An ultrathin sheet of monoclinic AgSbBr4 (No. 10) (2 layers thick) was studied in PBE+D3(BJ), where its IP equals 6.0 eV.
Within DFT (r2SCAN), Si substituting for Al in zinc-blende AlAs (F-43m) (1 in 16) is found to have a lattice parameter a of 5.666 Å, an avg. dopant–NN distance (4 neighbors) of 2.413 Å and a per-atom volume change ΔV/V0 of -0.521 %.
Within HSE06@PBE, a (0 1 0)-oriented orthorhombic GeSi3 surface (No. 44) (H-terminated 6.4 Å slab) is found to have a conduction band minimum below the vacuum level of 3.3 eV.
Within DFT-PBE, a substitutional Ge impurity at the As site (Ge(As)) (next to 3 Bi) in rhombohedral Bi3As5 (No. 160) (with 10% germanium) (remark: doubtful: differences from other cells or methods may come from unequal k-meshes, smearings or other settings) is found to have a unit-cell parameter c of 11.37 Å, an avg. dopant–NN distance (3 neighbors) of 2.818 Å and a per-atom volume change ΔV/V0 of -0.188 %.
cubic Se (No. 221) was studied in DFT (r2SCAN), where its lattice parameter a equals 2.815 Å. Measurements on it find a = 2.97 Å (α'-Se cubic).
Within HSE06@PBE, the neutral Mo vacancy (V(Mo)) in a sheet of MoTe4Br (supercell size: 36 atoms) is found to have a conduction band minimum below the vacuum level of 3.9 eV.
Within AM05, an ultrathin sheet of InAlSeTe (remark: doubtful) is found to have a conduction band minimum below the vacuum level of 4.2 eV.
A substitutional Cl impurity at the Te site (Cl(Te)) in hexagonal WHfS2Te2 (No. 187) (1/8 substitution) was studied in DFT-PBE (remark: doubtful: it includes the strain energy of another functional's geometry), where its substitution energy equals -2.0 eV.